When trigonal MnSbTe2Br in P3m1 is calculated with r2SCAN+rVV10, the volume is 30.0 Å³/atom.
When LiCrSe2 in P-3m1 is calculated with r2SCAN, the volume is 18.5 Å³/atom.